Simulation summary

With r²SCAN+D3(BJ), we obtain for rhombohedral CaLaSn₂O₆ (R32) a density of states within about 0.2 eV of the Fermi level of 0.111 states/eV per atom.
Calculations on tetragonal LaRuSi₃ (I4mm) with DFT-PBE yield a density of states within about 0.2 eV of the Fermi level of 0.381 states/eV per atom, a Drude plasma energy (mean over directions) of 4.121 eV, a Drude plasma energy (in the basal plane) of 3.716 eV, a Drude plasma energy (along c) of 4.830 eV, a resistivity times mean free path, ρλ (mean over directions) of 17.00 10⁻¹⁶ Ω m² and a resistivity times mean free path, ρλ (in the basal plane) of 20.78 10⁻¹⁶ Ω m².
With DFT-PBEsol, we obtain for LaFeGa2O6 (I-42m) a hole mass (harmonic mean over directions) of 0.992 m_e and a largest spin moment on one atom of 3.898 μB.
Calculations on hexagonal Y₂InGaO₆ (P6̄m2) with DFT (LDA) yield a calculated smallest direct gap of 2.401 eV.
Calculations on ThPb (I41/amd) with DFT-r2SCAN yield a formation energy of -0.37 eV/atom.
With WC, we obtain for matlockite-type SrFBr an electron effective mass of 0.51 m_e.
Calculations on monoclinic Mg₃CdZn₄O₈ (Pm) ((001)-plane biaxial strain: +2.4%) with DFT-PBE yield a volume of 13.1 Å³/atom.
Calculations on trigonal InAlN₂ (P3m1) (uniaxially strained by -3% along [0001]) with DFT-r2SCAN yield a hole mass (harmonic mean over directions) of 0.590 m_e.
Calculations on trigonal SnPd₄Te₅Se₅ (P3m1) with rev-vdW-DF2 yield a formation energy of -0.25 eV/atom.
With DFT-PBEsol, we obtain for SnS2 (Fd-3m) a density of 4.391 g/cm³, a mean distance to the nearest neighbour of 2.570 Å, a lattice constant a of 10.34 Å and a mean distance from the Sn site to its 6 nearest neighbours of 2.570 Å. When SnS2 (berndtite (beta), P-3m1) is measured, the density is 4.46 g/cm³.
Calculations on orthorhombic RuAsP (Pmn2₁) (uniaxially strained by -1.5% along [001]) with PET-MAD-S 1.6+D3(BJ) (machine-learned potential) yield an energy relative to the unstrained cell of 3.919 meV/atom and a uniaxial stress, positive in tension of -5.523 GPa.
Calculations on monoclinic Ga₂Al₂SnO₈ (C2/m) with HSE06@PBE yield a calculated smallest direct gap of 4.648 eV.
With DFT-PBEsol, we obtain for tetragonal Pb₃Ti₂SiO₉ (P4/mmm) (pressure: 7.5 GPa) a lattice constant a of 3.835 Å, a lattice constant c of 11.29 Å, a density of 8.893 g/cm³, a mean distance to the nearest neighbour of 2.026 Å, a shortest distance from Si to its first shell of neighbours of 1.718 Å and a longest distance from Si to its first shell of neighbours of 1.917 Å.
With PBE+U, we obtain for orthorhombic FeMn₂O₄ (Imm2) a magnetic moment of 0.14 μB/atom. When FeMn2O4 (spinel) is measured, the saturation moment per atom is 0.221 μB.
With DFT-r2SCAN, we obtain for Sn5SSe4 (Immm) (on the lattice of Ge5SSe4) a mean distance to the nearest neighbour of 2.768 Å and a mean distance from the Sn site to its 6 nearest neighbours of 2.787 Å.
With DFT-PBE, we obtain for PdIn (Pm-3m) a volume of 18.1 Å³/atom.